First-principles data

With r²SCAN, we obtain for Mo substituting for Zn (Mo_{Zn}) in MgZnO2 (Pmc2_1) (chemically ordered alloy) a Bader charge of the Mo atom in charge state +4 of 2.82 e, a Bader charge of the Mo atom in charge state +3 of 2.52 e and a Bader charge of the Mo atom in charge state +2 of 2.16 e. With r²SCAN, we obtain for interstitial Mo in monoclinic ZrO2 (P21/c) a Bader charge of the Mo atom in charge state -1 of 0.71 e. Calculations on Mo on Zn's site in MgZnSe2 (P-4m2) (an ordered alloy) with r²SCAN+rVV10 yield a Bader charge of the Mo atom in charge state +2 of 1.31 e, a Bader charge of the Mo atom in charge state +1 of 1.19 e, a Bader charge of the Mo atom in charge state 0 of 0.97 e and a Bader charge of the Mo atom in charge state -1 of 0.60 e. Calculations on Mo substituting for In (Mo_{In}) in InAl3P4 (P-43m) (chemically ordered alloy) with r²SCAN (remark: this charge state isn't settled) yield a Bader charge of the Mo atom in charge state 0 of 1.01 e.